First-principles data

crystal & space group & functional & result \\
\hline
orthorhombic CaBi$_{2}$Ta$_{2}$O$_{9}$ & - & DFT (r2SCAN) & high-frequency dielectric constant 5.19; ionic dielectric constant 54.8; refraction index 2.28; refractive index anisotropy (Δn) 0.024; sub-bandgap reflectance 0.152; electronic polarizability α$_{e}$ 26.1 Å³ per formula unit \\
silver palladium fluoride Ag$_{3}$PdF$_{7}$ & Cm, no. 8 & hybrid DFT (HSE06) & high-frequency dielectric constant 4.14; refraction index 2.04; refractive index anisotropy (Δn) 0.394; sub-bandgap reflectance 0.116; electronic polarizability α$_{e}$ 18.8 Å³ per formula unit \\